Calculated properties

MgAl2GeO6 (C2/c) was studied in DFT-HSE06, where its calculated widest gap in the density of states around E_F equals 4.710 eV and its calculated energy gap between occupied and unoccupied states equals 4.710 eV.